First-principles data

Task: estimate the DFT (r2SCAN) result for Br at the P position (Br_P) in wurtzite BP (space group P6_3mc, hexagonal) (4.17% Br) (remark: doubtful).
Answer: total magnetic moment per cell 0.148 μ_B and largest local spin magnetic moment μ_spin 0.018 μ_B

Task: estimate the DFT (PBEsol) result for a neutral Ta vacancy in Ti2TaRu4Al (space group R3m) (32-atom cell, from the pure elements).
Answer: formation energy 4.59 eV

Q: What does r2SCAN+SOC give for a neutral vacant S site (Va_S) in La3Te2S (space group P-3m1, trigonal) (24-atom cell, from the pure elements) (remark: doubtful: it includes the strain energy of another functional's geometry)?
A: The formation energy is 5.24 eV.

Task: estimate the OFR2 result for Fe substituting for Ta (12-fold site) in Ta3B2 (space group P4/mbm) (1 in 18) (remark: doubtful: it includes the strain energy of another functional's geometry).
Answer: substitution energy E_sub 0.56 eV

Q: What does SG4 give for YSc2Hf3Ir6 (space group Immm, orthorhombic)?
A: The average DOS within approximately ±0.4 eV of the Fermi level is 0.573 states/eV per atom and the E_mix (ref. ScHfIr2 and YHfIr2, both I4/mmm) is 4.649 meV per atom.

Q: What does DFT (PBEsol) give for InGaB2As4 (space group Cm, monoclinic)?
A: The a-axis lattice constant is 12.31 Å, the unit cell dimension b is 3.700 Å, the lattice parameter c is 6.674 Å, the mass density is 5.594 g/cm3, the average nearest-neighbor distance is 2.197 Å and the avg. NN distance (As) is 2.112 Å.

Q: What does rVV10 give for NiBiTe (space group Pmn2_1, orthorhombic)?
A: The theoretical band gap is 0.00 eV.

Task: estimate the hybrid DFT (HSE06) result for Au at the vanadium position (Au_V) in L10 VIr (space group P4/mmm, tetragonal) (1 in 16).
Answer: substitution energy E_sub 1.78 eV

Q: What does optB88-vdW give for a neutral vacant Sb site (Va_Sb) (site 2 of 5) in Ga6PSb5 (space group Pm, monoclinic) (24-atom cell)?
A: The average DOS within approximately ±0.4 eV of the Fermi level is 0.144 states/eV per atom.

Q: What does DFT (PBEsol) give for HfSi6C7 (space group Imm2, orthorhombic)?
A: The theoretical band gap is 0.78 eV.

Q: What does PBE0-1/3 give for As at the S position (As_S) in MgZn3S4 (space group P-43m, cubic) (1 in 16)?
A: The theoretical energy gap between occupied and unoccupied states is 2.459 eV, the total magnetic moment per cell is 1 μ_B and the largest local spin magnetic moment μ_spin is 0.344 μ_B.

Task: estimate the vdW-DF2 result for a neutral S interstitial in CoNi5S8 (space group I-4m2) (28-atom cell, from the pure elements) (remark: doubtful: it includes the strain energy of another functional's geometry).
Answer: formation energy 4.69 eV

Task: estimate the hybrid DFT (HSE06) result for a neutral vacant Cr site (Va_Cr) in La2Cr2CSi2 (space group I4/mmm, tetragonal) (35-atom cell).
Answer: average DOS within approximately ±0.4 eV of the Fermi level 0.359 states/eV per atom

Q: What does DFT (r2SCAN) give for a (010)-oriented surface of Ga3Al2P4Sb (space group Imm2, orthorhombic) (4.0 Å film)?
A: The CBM depth below vacuum is 3.64 eV.

Q: What does DFT (r2SCAN) give for Sb at the Zn position (Sb_Zn) in Sr2ZnO2I2 (space group C2/m, monoclinic) (1 in 6)?
A: The theoretical energy gap between occupied and unoccupied states is 0.731 eV.

Q: What does DFT (r2SCAN) give for Ni at the Au position (Ni_Au) (4-fold site) in FrAuCl3 (space group I4/mmm, tetragonal) (1 in 8)?
A: The total magnetic moment per cell is 1 μ_B and the largest local spin magnetic moment μ_spin is 1.079 μ_B.